| Compound | Symmetry | Method | Remark | Energy of mixing from Be and Mg in the P63/mmc structure [meV/atom] |
|---|---|---|---|---|
| BeMg3 | P63/mmc | PET-OMAD-S (machine-learned potential) | doubtful: the cell and its end members may not have kept one structure | 243.9 |